{"compound": "(10-10) Ba3MgTe2S3 surface", "space_group": "P6_3/m", "method": "r2SCAN+rVV10", "work function φ [eV]": 3.62}
{"compound": "(210) In3BrCl3 surface", "space_group": "Pm-3m", "method": "r2SCAN+rVV10", "remark": "perhaps lowered by a distortion", "E_surf [J/m2]": 0.06}
{"compound": "CsSnBi", "space_group": "Cmc2_1", "method": "r2SCAN meta-GGA", "phonon thermal conductivity κph in the direction where it is highest, from the Boltzmann equation with r2SCAN at 300 K [W/(m·K)]": 1.19}
{"compound": "TiBO3", "space_group": "C2/c", "method": "r2SCAN+U", "remark": "the magnetic order is undecided", "total magnetic moment per atom [μ_B/atom]": 0.20}
{"compound": "AgGaSi2AsP3", "space_group": "P1", "method": "r2SCAN meta-GGA", "calculated density [g/cc]": 4.14, "formation energy with respect to competing phases [meV atom⁻¹]": 12, "cohesive energy per atom [eV/atom]": 3.73}
{"compound": "boron phosphide", "space_group": "R3m", "system": "temperature: 300", "method": "r2SCAN meta-GGA", "phonon thermal conductivity κph in the direction where it is highest, from the Boltzmann equation with r2SCAN at 300 K [W/(m·K)]": 411.75, "average lattice thermal conductivity κL at 300 K without isotope scattering (Boltzmann transport equation, r2SCAN) [W/(m·K)]": 411.61, "relative weight of four-phonon processes in the scattering of heat-conducting phonons at 300 K (r2SCAN Boltzmann transport) [%]": 1.8, "phonon mean-free-path at a normalised accumulated thermal conductivity of 0.5 at 300 K (Peierls–Boltzmann equation, r²SCAN) [nm]": 666.2, "r2SCAN-BTE κl ∥ a at 300 K [W/(m·K)]": 411.75, "κL along b at 300 K (r2SCAN, phonon BTE) [W/(m·K)]": 411.75, "expt.": "BP (cubic, F-43m): thermal conductivity 500 W/(m K) (298 K)"}
{"compound": "Ni2SiAs", "space_group": "Pmn2_1", "method": "r2SCAN meta-GGA", "formation enthalpy [eV/atom]": -0.33}
{"compound": "Bi4Po2S", "space_group": "R-3m", "method": "r2SCAN with spin-orbit coupling", "signed inversion gap at the r2SCAN level (positive if normal, negative if inverted) [eV]": -1.56}
{"compound": "Na6(XeO6)(O2)", "space_group": "R-3", "method": "r2SCAN meta-GGA", "formation enthalpy [eV/atom]": -0.85}
{"compound": "Tl4O3", "space_group": "P2_1/m", "system": "carriers: both", "method": "HSE06 hybrid DFT", "hole Fermi surface complexity factor (HSE06)": 1.9, "assured hole complexity factor calculated with the HSE06 hybrid functional": 1.8, "minimum same-k energy spacing between the topmost valence band and the next near the valence band maximum in HSE06 [eV]": 0.11, "HSE06 mean effective mass m* of the heavier charge carrier [mₑ]": 0.84}
{"compound": "PdCu2Te", "space_group": "I4/mmm", "system": "(001) surface", "method": "r2SCAN meta-GGA", "E_surf [J/m2]": 0.07}
{"compound": "Na3MgP", "space_group": "P4/nmm", "method": "phonons alone in PBEsol, at 300 K", "electron MFP at 300 K [nm]": 23.3}
{"compound": "(101) Li2Ag4Te3 surface", "space_group": "P2_1/c", "method": "r2SCAN+D4", "remark": "perhaps lowered by a distortion", "E_surf [J/m2]": 0.57}
{"compound": "NaLi2Ga9Sn3P12", "space_group": "P3m1", "method": "r2SCAN+rVV10", "shear modulus μ [GPa]": 32, "Young's modulus [GPa]": 82}
{"compound": "ordered Mg0.5Zn0.5B12C2", "space_group": "Imm2", "method": "r2SCAN meta-GGA", "incompressibility [GPa]": 237}
{"compound": "B1 magnesium telluride", "system": "temperature: 300", "method": "r2SCAN+rVV10", "lattice contribution to the c-axis thermal conductivity at 300 K from Boltzmann transport theory at the r2SCAN level [W/(m·K)]": 5.09}
{"compound": "SnGe2O6", "space_group": "P42/mnm", "system": "(110) surface", "method": "r2SCAN meta-GGA", "E_surf [J/m2]": 1.13}
{"compound": "Cs2MgTe2", "space_group": "Cmc2_1", "method": "r2SCAN, of the electrons alone, at long wavelengths", "birefringence Δn": 0.104, "refr. index": 2.075}
{"compound": "rhombohedral potassium iodate", "method": "r2SCAN meta-GGA", "total magnetic moment per atom [μ_B/atom]": 0.00}
{"compound": "ζ-niobium pentoxide", "method": "r2SCAN+rVV10", "formation enthalpy [eV/atom]": -2.94, "expt.": "Nb2O5 (phase not stated): formation enthalpy -1945.4 kJ/mol"}
{"compound": "(001) Ag2Cd2GaAsSe6 surface", "space_group": "Cm", "method": "r2SCAN meta-GGA", "E_surf [J/m2]": 0.24}
{"compound": "ScZrSb2", "space_group": "Pmma", "system": "spin-orbit: if heavy", "method": "Ziman's formula (on r2SCAN's electron-phonon coupling, with PBEsol's spin-orbit correction)", "phonon-limited TCR at 300 K (r2SCAN, including any SOC correction) [% per K]": 0.362}
{"compound": "CaZnF4", "space_group": "I41/a", "system": "temperature: 300", "method": "HSE06 hybrid DFT", "lattice thermal conductivity along the most conductive direction at 300 K from the Boltzmann transport equation with HSE06 [W/(m·K)]": 2.60, "average isotopically pure lattice thermal conductivity at 300 K (BTE, HSE06) [W/(m·K)]": 2.43, "4-phonon scattering normalised by total scattering for heat-transporting modes at 300 K (phonon Boltzmann equation, HSE06 hybrid DFT) [%]": 12.0, "phonon mean free path at which the normalized cumulative κL reaches 0.5 (BTE with HSE06, T = 300 K) [nm]": 6.2, "BTE-calculated a-axis lattice thermal conductivity κL at T = 300 K at the HSE06 level [W/(m·K)]": 2.60, "κph,b (300 K, HSE06 BTE) [W/(m·K)]": 2.60}
{"compound": "SrPd3Ag2", "space_group": "P6/mmm", "method": "r2SCAN meta-GGA", "formation enthalpy [eV/atom]": -0.37}